First-principles data

formula, space group, system, method, calculated band gap [eV], expt.
Bi3AsS6, R3m, -, rVV10, 0.34, -
B3NP2, Imm2, +3% axial strain along [010] at fixed cross-section, LDA, 0.53, -
CaNbOsGa, F-43m, -, MN15-L, 0.84, -
Ti6N, P-31m, "(0001) plane strained biaxially by +1.5%, remaining dimensions unchanged", MS2, 0.00, -
Zn5S2SeTe2, Cm, "(001) plane strained biaxially by +2%, remaining dimensions unchanged", GW (G0W0 from r2SCAN), 2.14, -
GaAgGeSe4, I-4, under uniaxial strain of +2.4% in the [100] direction, PBEsol, 1.03, unstrained GaAgGeSe4 (tetragonal): band gap = 2.27 eV
KCsH2S2, Pm, (100)-plane biaxial strain: +1%, evGW@r2SCAN, 6.37, -
half-Heusler PdYSb, -, -, r2SCANh, 0.63, -